DFT results

monoclinic ZrO2 (P21/c, no. 14), C-for-O substitution, threefold-coordinated O site, -2 charge state, free-carrier scattering neglected, defect concentration 1×10²⁰ cm⁻³, directionally averaged; PBEsol (partly with r²SCAN force constants) + T-matrix and Boltzmann transport (remark: the same calculation in r2SCAN missed its lab check on dopants that give free carriers; the defect's scattering is probably a little low; the host's anharmonic force constants fit less well than usual); lattice thermal conductivity at 200 K: 14.1 W/(m K); lattice thermal conductivity at 400 K: 7.19 W/(m K); lattice thermal conductivity at 600 K: 5.08 W/(m K)